Calculated properties

According to HSE06, on the structure from r2SCAN+rVV10, of the electrons alone, at long wavelengths, monoclinic sodium beryllium aluminum fluoride Na2Be3Al2F14 in P2_1, #4 has a refractive index in HSE06 of 1.302 and a birefringence in HSE06 of 0.011.
In experiments on AlPO4 (P3121), the refractive index is 1.524 (berlinite, mean of ordinary and extraordinary indices, wavelength not clearly stated). According to HSE06, on the structure from r2SCAN+rVV10, of the electrons alone, at long wavelengths, berlinite (aluminium phosphate) has a refractive index in HSE06 of 1.524 and a birefringence in HSE06 of 0.010.
At the HSE06, on the structure from r2SCAN+rVV10, of the electrons alone, at long wavelengths level, rhombohedral CsSbB6O12 in R3, #146 shows a refractive index in HSE06 of 1.543 and a birefringence in HSE06 of 0.147.
Experiment gives AlNaSi3O8 (albite, P-1) a refractive index of 1.529 (average) and a size of the birefringence of 0.008 (single crystal, at 589 nm, maximum birefringence). At the HSE06, on the structure from r2SCAN, of the electrons alone, at long wavelengths level, monoclinic AlNaSi3O8 in C2, #5 shows a refractive index in HSE06 of 1.470 and a birefringence in HSE06 of 0.013.
According to HSE06, on the structure from r2SCANh, of the electrons alone, at long wavelengths, rhombohedral ThK2As2O6 in R-3m, #166 has a refractive index in HSE06 of 1.786 and a birefringence in HSE06 of 0.226.
According to HSE06, on the structure from r2SCAN, of the electrons alone, at long wavelengths, trigonal lithium hexafluorozirconate (Li2ZrF6) in P-31m, #162 has a refractive index in HSE06 of 1.482 and a birefringence in HSE06 of 0.009.
Experimentally, LiF (Fm-3m) has a refractive index of 1.394. According to HSE06, on the structure from r2SCAN, of the electrons alone, at long wavelengths, B1 lithium fluoride has a refractive index in HSE06 of 1.402 and a birefringence in HSE06 of 0.000.
According to HSE06, on the structure from r2SCAN, of the electrons alone, at long wavelengths, tetragonal zirconium titanium oxide ZrTi2O6 in I-42d, #122 has a refractive index in HSE06 of 2.286 and a birefringence in HSE06 of 0.168.
At the HSE06, on the structure from r2SCAN+rVV10, of the electrons alone, at long wavelengths level, triclinic potassium sodium beryllium fluoride KNaBe2F6 in P1, #1 shows a refractive index in HSE06 of 1.316 and a birefringence in HSE06 of 0.007.
At the HSE06, on the structure from r2SCAN, of the electrons alone, at long wavelengths level, monoclinic ZnBeSe4C4N4 in P2_1, #4 shows a refractive index in HSE06 of 1.730 and a birefringence in HSE06 of 0.307.
In the lab, GeTe (R3m) shows a refractive index of 6 (distorted rock-salt, electronic part, low-frequency (long-wavelength) limit). At the HSE06, on the structure from r2SCAN+rVV10, of the electrons alone, at long wavelengths level, α-germanium monotelluride in R3m, #160 shows a refractive index in HSE06 of 5.645 and a birefringence in HSE06 of 0.646.
In experiments on LuAlO3 (Pnma), the refractive index is 1.94 (298 K, Ce-activated). At the HSE06, on the structure from r2SCAN, of the electrons alone, at long wavelengths level, rhombohedral LuAP (LuAlO3) in R3c, #161 shows a refractive index in HSE06 of 1.924 and a birefringence in HSE06 of 0.036.